Simulation summary

HSE06 predicts that the cobalt interstitial (Co_i) in 4H-carborundum (4H polytype, charge +1, spin 1, about C3v symmetry, nucleus: C with 4 Si at 1.88 to 1.90 Å, 5.01 Å from the atom with the most spin, mean of 6 alike) has an isotropic HFCC for ¹³C of 1.41 MHz, a dipolar ¹³C hyperfine coupling constant T (A∥ = a_iso + 2T) of 0.20 MHz, an atomic spin population (Voronoi partitioning) of 0.002 electrons and an integrated p spin density inside the atomic PAW sphere of 0.001 electrons.
PBEsol on HSE06 geometries predicts that the nitrogen interstitial (N_i) in carbon (space group Fd-3m) (charge 0, spin 1/2, about C2v symmetry, nucleus: C with 1 N at 1.38 Å and 3 C at 1.49 to 1.60 Å, 2.17 Å from the atom with the most spin, mean of 2 alike) has an isotropic HFCC for ¹³C of 59.8 MHz, a dipolar ¹³C hyperfine coupling constant T (A∥ = a_iso + 2T) of 5.00 MHz and an atomic spin population (Voronoi partitioning) of 0.036 electrons.